Computed values

With r²SCAN, we obtain for TlBeScS3 (Cmcm) an energy of formation of -1.43 eV/atom.
With r²SCAN, we obtain for Mg13Ir3 (R-3c) a states at Fermi level with spin-orbit coupling of 0.51 per eV per atom and a cohesive energy with spin-orbit coupling of 2.84 eV/atom.
Calculations on FeBrO2 (P2/c) with r2SCAN+U yield a mean Bader charge (Fe) of 1.90 e, a mean Bader charge (Br) of 0.34 e and a mean Bader charge (O) of -1.12 e.
Calculations on TiAgAl2 (P4/mmm) with r²SCAN yield a mean Bader basin volume (Ti) of 12.8 Å³, a mean Bader basin volume (Ag) of 20.3 Å³ and a mean Bader basin volume (Al) of 15.6 Å³.